At the r2SCAN level, monoclinic Sr3Pd2O6 in No. 15 shows a mean atomic volume of 14.1 Å3/atom.
According to r2SCAN + spin-orbit coupling, monoclinic C3H8O6P2Zn in No. 14 has a spin-splitting energy ΔE (VB) of 0.00 meV, a valence-band spin-splitting coefficient α of 0.00 eV Å, a CB spin splitting of 0.00 meV and a conduction-band spin-splitting constant α of 0.00 eV Å.
According to r2SCAN, orthorhombic CaPt2Zn3 in No. 63 has an ε2^inter(3 eV) of 9.6 and an ε2^inter(5 eV) of 6.6.
According to r2SCAN, orthorhombic LaAgAu2 in No. 59 has a zz component of the La electric-field-gradient tensor in its principal axis system of -0.69 ×10²¹ V/m², a ηQ(La) of 0.64, a La NQCC (absolute value) of 3.46 MHz, a highest nuclear quadrupole resonance frequency of lanthanum of 0.709 MHz, a zz component of the Ag electric-field-gradient tensor in its principal axis system of 4.82 ×10²¹ V/m² and a ηQ(Ag) of 0.99.
At the r2SCAN level, cubic LuRh3C in No. 221 shows an unscreened free-carrier plasma energy ħω_p of 1.59 eV, a ħω of the lowest plasmon of 8.02 eV, a solar absorptance αs (opaque) of 47 %, a luminous transmittance T_lum for a 10 nm thin film of 15 % and a mean imaginary part of the interband dielectric function from 800 to 2500 nm of 27.
At the r2SCAN+U+rVV10 shifted to the HSE06 gap level, rhombohedral K3Na3VBr8 in No. 166 shows a photon energy hν at the 1 per micron onset of direct absorption of 5.89 eV, a calculated excess of the optical onset over the energy gap of 1.85 eV, a photon energy hν at the 10 per micron onset of direct absorption of 6.07 eV, a direct absorption coefficient at 589 nm of 0.00 per μm and an ideal PCE at 0.5 μm absorber thickness (direct transitions only) of 0.0 %.
At the r2SCAN level, orthorhombic Y2PtAu in No. 38 shows a plasma energy of 4.26 eV, a √⟨v_F²⟩ of 5.35 ×10⁵ m/s, a ρ·λ of 15.7 ×10⁻¹⁶ Ω m², a lowest Drude plasma frequency of 3.37 eV, a largest principal plasma frequency of 4.82 eV and a product of resistivity and electron mean free path along the most favourable axis of 12.8 ×10⁻¹⁶ Ω m².
At the r2SCAN level, tetragonal Mg3HfPd4 in No. 139 shows a Hf 5d projected DOS at the Fermi level (states/eV per Hf atom) of 1.30 and a Pd 4d projected DOS at the Fermi level (states/eV per Pd atom) of 0.24.
At the r2SCAN level, orthorhombic RbGe2N3 in No. 36 shows a m*_DOS (electrons) of 0.23 mₑ, an effective density of states in the conduction band at 300 K of 2.7e+18 cm^-3, an E_CB2 − E_CB1 of 1.89 eV, a valence-band hole effective mass of 1.6 mₑ, a density of states effective mass of holes of 1.7 mₑ and an effective density of states for holes at T = 300 K of 5.7e+19 cm^-3.
According to r2SCAN+rVV10, orthorhombic CsTlAg2I4 in No. 23 has an energy separation between the two highest valence bands of 0.29 eV.
According to r2SCAN+U, Sr3Cr2ZrO9 in C2 has a mean atomic volume of 12.1 Å3/atom.
According to r2SCAN shifted to the HSE06 gap, trigonal Rb2OsF6 in No. 164 has a refractive index perpendicular to the c axis at 589 nm of 1.58 and a c-axis refractive index at 589 nm of 1.55.